Calculated properties

corundum (Al2O3), Y_Al-Va_Al, charge 0, spin 1/2, about C1 symmetry, nucleus: Y with 7 O at 2.09 to 2.83 Å, part of the defect, 7.11 Å from the atom with the most spin
functional: hybrid DFT (HSE06)
remark: a lower, rearranged state exists
net spin on the atom (in its Voronoi cell): 0.000 electrons

GaN(0001) with 75 % F coverage relative to top-layer Ga, reaction Ga* + F* + Zn(C2H5)2(g) → Ga(C2H5)* + ZnF(C2H5)(g) at a top Ga atom (originally bonded to 3 N and 3 F), 1.40 nm^2 surface supercell
functional: HSE06-D3(BJ)//r2SCAN+rVV10
remark: not checked against measurements; the polar slab has an unscreened field
reaction energy of the ligand's uptake: -0.55 eV